hexagonal ordered Ba0.5Sr0.5 (P-6m2, #187) by PBEsol (remark: doubtful) => resistivity ρ at 300 K 86 uOhm cm
cubic Ta (Im-3m, #229), uniaxial strain ∥ [001]: +1% by PBEsol => resistivity ρ at 300 K 13 uOhm cm; vs experiment: unstrained Ta (Im-3m): resistivity = 13.5 μΩ cm (bulk)